Simulation summary

According to B3LYP-D4/C-PCM, the intermediate in the aqueous cleavage of the Ge-Ge bond of GeH(GeH3)2-GeH3 (a cluster model of germanium) by F⁻ with NH4⁺ (3 further explicit waters, etchant at 1 mol/L, its parts already together, direct path with no adduct; at this point: with the bond broken and a new group on the center) has a Ge-Ge distance (bond to the leaving group) of 4.543 Å, a Ge-F distance (new bond) of 1.904 Å and an angle between the new bond and the bond to the leaving group of 136 degrees.
At the B3LYP-D4/C-PCM level, the first intermediate in the aqueous cleavage of the Ge-Ge bond of Ge(OH)3-GeH3 (a cluster model of germanium) by F⁻ with NH4⁺ (3 further explicit waters, etchant at 1 mol/L, its parts already together, associative path; at this point: adduct) shows a Ge-Ge distance (bond to the leaving group) of 2.436 Å, a Ge-F distance (new bond) of 2.001 Å and an angle between the new bond and the bond to the leaving group of 87 degrees.